Simulation summary

amorphous In-Ga oxide (In:Ga = 2:1), O atom (bonded to 1 In and 2 Ga; 3.98 Å from the defect) at interstitial H (charge -1; as H on metal; nearest metals Ga at 1.6 Å, In at 2.1 Å, Ga at 3.0 Å, Ga at 3.1 Å and Ga at 3.4 Å) by LAK on r2SCAN geometries (remark: such values missed their lab check; a learned potential made the glass; usually not the lowest form at this charge) → quadrupole coupling C_Q of ¹⁷O 4.49 MHz
gas-phase conversion of SiHF<sub>2</sub>CH<sub>3</sub> to SiHF<sub>3</sub> via protonolysis by HF with release of CH<sub>4</sub> by ωB97X-D3(BJ) → reaction entropy at 298 K and 1 bar -15.2 J/(mol K), zero-point contribution to the reaction enthalpy 4.8 kJ/mol
splitting of surface-bound SiH<sub>3</sub>N(CH<sub>3</sub>)<sub>2</sub> into surface-bound SiH<sub>2</sub>N(CH<sub>3</sub>)<sub>2</sub> and H on the Co/Si-terminated (100) face of CoSi already carrying 3.4 CO adsorbates per square nanometer, slab cell with a surface area of 1.17 nm² by harmonic transition-state theory on r2SCAN+rVV10//rev-vdW-DF2 (remark: the same calculation in rev-vdW-DF2 missed its lab check on clean surfaces' barriers; the slab's lower magnetic state isn't used; may be too fast, as any rise to the separated fragments isn't counted) → log10 of the reaction probability per collision from the gas (300 °C, if the layer doesn't block it) 0.0
elementary step HCOOH* ⟶ COOH* + H* on a Ru(10-15) surface precovered with 2,4-dimethylpentadienyl (C7H11) at 1.2 nm⁻², 1.69 nm² cell, dmpd: 2,4-dimethylpentadienyl by r2SCAN+rVV10//rev-vdW-DF2 (remark: the same calculation in rev-vdW-DF2 missed its lab check on clean surfaces' barriers) → activation barrier from the adsorbed reactant 0.43 eV, reverse activation barrier from the separately adsorbed products 1.05 eV